Simulation summary

* CdI + I⁻ channel of DEA to gaseous CdI2: ωB97M-V//ωB97X-D3(BJ) (remark: not checked against measurements) 0 K thermochemical limit for the reaction -0.05 eV
* the reactant complex of the gas-phase abstraction Co(tmeda)Cl2 + CH3 → Co(tmeda)Cl + CH3Cl, triplet; tmeda: tetramethylethylenediamine: r2SCAN-D4//ωB97X-D3(BJ) (remark: not checked against measurements; spin-contaminated) ΔH(298 K) relative to separated reactants -69.3 kJ/mol
* surface reaction HCOOH_ads → HCOO_ads + H_ads on Rh(111) with 6.0 × 10¹⁴ cm⁻² of preadsorbed Cl, surface cell area 1.01 nm²: RPBE//rev-vdW-DF2 reverse activation barrier from the separately adsorbed products 0.60 eV, ΔE_TS relative to the clean surface (gas-phase reference for both) 0.40 eV
* Σ73 (11 5 0)[001] symmetric tilt grain boundary in bcc Mo: PBEsol (remark: not checked against measurements) work of separation per unit area 4.71 J/m²
* low-density amorphous InGaZnO4 (5.24 g/cm³), O atom (neighbours Ga at 1.87 Å (which has 3 O), In at 2.12 Å (4 O), In at 2.16 Å (4 O); 1.98 Å from the defect) at an O vacancy (charge +1; the missing O was bonded to 1 In, 1 Ga and 1 Zn; nearest metals Ga at 1.5 Å, Zn at 2.0 Å, In at 2.4 Å, Zn at 3.0 Å and In at 3.6 Å): HSE06 on r2SCAN geometries (remark: a learned potential made the glass; this form is never the stable one in HSE06) site-projected s spin magnetisation (PAW sphere) 0.007 electrons, p spin population ρ_p inside the atom's PAW sphere 0.059 electrons
* Pbcn-phase HfO2 with Ce substituting 6.25% of the cations, polar-phase (001) in-plane lattice, ε_∥ = -3%, this phase in its lowest-energy epitaxial orientation, single quasirandom Hf30Ce2O64 supercell: r2SCAN+rVV10 (remark: not checked against measurements) shortest pseudocubic lattice parameter 4.895 Å, second-longest pseudocubic lattice parameter 5.094 Å, longest pseudocubic lattice constant 5.788 Å
* pristine (0001) facet of α-phase Al2O3, N atom (bonded to 2 C, and to Al of the surface) of intact adsorbed pyridine, adsorbed at a surface density of 0.73 × 10¹⁴ per cm²: r2SCAN on r2SCAN+rVV10 geometries ground-state Bader charge of N -1.47 e
* SiO2(101) (α-cristobalite, single SiOH: 4.9 nm⁻²), C atom (in C4H11NSi; bonded to 2 H and N) of the adsorbed product of the step O-SiMe2(NMe2)* + H → O-SiMe2(NMeCH2)* + H2 (earlier: SiMe2(NMe2)2 binds at O-H and loses NMe2 as HNMe2), adsorbed at a surface density of 0.61 × 10¹⁴ per cm²: r2SCAN ΔSCF on r2SCAN+rVV10 geometries (remark: its lab check passed, but had no case like this; the product may have lower forms; about the mean of a spin-split line) binding energy E_b of the carbon 1s level with respect to the vacuum level of the surface without adsorbates (calibrated to one measured line) 290.58 eV
* surface-hydroxylated m-HfO2(-111) (2.3 OH_t and 2.3 OH_br per nm²), adsorbed product of the step O-H* + O-Hf(NMe2)3* → (O)2Hf(NMe2)2* + HNMe2 (earlier: Hf(NMe2)4 binds at O-H and loses NMe2 as HNMe2), adsorbed at a surface density of 0.76 × 10¹⁴ per cm²: r2SCAN on r2SCAN+rVV10 geometries (remark: the product may have lower forms) adsorption-induced vacuum level shift ΔE_vac (relative to the surface without adsorbate) -0.33 eV
* interstitial-type H defect near the boundary of non-crystalline HfO2 on non-crystalline SiO2, distance to interface 2 = 0.4 Å, in a-SiO2, CN(O) = 1 at q = +1, CN(Si) = 1 at q = -1: r2SCAN (remark: one site in one model; the H stays a proton, with its electrons on the stack's own atoms; not converged with the cell's size; its depth differs with its charge; the same calculation in HSE06 missed its lab check) effective correlation energy U for defect charge q = 0 -2.86 eV
* F-loss channel forming SiO⁻ in DEA to gaseous SiOF: B2GP-PLYP-D3(BJ)//ωB97X-D3(BJ) (remark: not checked against measurements) 0 K thermochemical limit for the reaction 3.53 eV
* cubic Ir (iridium) (space group Fm-3m), substitutional Ga on the Ir site at the 1/2⟨110⟩ edge dislocation, b = 1/2⟨110⟩, ξ ∥ ⟨112⟩, (111) glide plane, defect repeated periodically every 9.4 Å along the line: r2SCAN on PBEsol geometries (remark: this method missed its lab check in other metals) E_b to the dislocation, positive if attractive 0.68 eV
* amorphous InZnO_x (In/Zn = 1/1), Zn atom (bonded to 4 O at 1.95 to 2.03 Å), defect-free quenched configuration #1: LAK on r2SCAN geometries (remark: such values missed their lab check; a learned potential made the glass) ⁶⁷Zn quadrupole coupling C_Q (eQV_zz/h) -10.8 MHz
* one H trapped in an O vacancy in amorphous In2O3, charge state +1, H bonded to two In atoms (1.81 and 2.14 Å), closest O 2.76 Å away from H: r2SCAN (remark: a learned potential made the glass; this method's wavenumbers just missed their lab check) wavenumber of the stiffest harmonic H mode 1469 cm⁻¹, Q_B(H) -0.43 e
* hexagonal Ru (ruthenium) (space group P63/mmc), freestanding (0001) thin film (t = 1.07 nm), 5 atomic planes, ordered array of 7.9 H adatoms per nm² on the upper surface: RPBE on rescaled r2SCAN geometries density of states at the Fermi energy per conductor atom 1.20 states/(eV atom)
* short-circuited TiN(111)/Al0.67Sc0.33N(0001)/TiN(111) capacitor with a wurtzite film and Ti-terminated electrodes, 8 cation planes thick, ordered alloy with zigzag chains of the rarer cation, rock-salt TiN strained to fit the film, abrupt single-domain model, with 1/3 N removed for each outermost cation at its top interface, polarized toward the top interface: TASK on r2SCAN+rVV10 geometries (remark: the same calculation in HSE06 missed its lab check; the electrode is strained by up to 5.6%) electron barrier height for polarization directed away from the interface 0.85 eV, electron Schottky barrier height with polarization pointing toward the interface 0.87 eV, Φ_p (P pointing away from the interface) 3.08 eV, hole barrier Φ_h at the interface with positive bound polarization charge 3.06 eV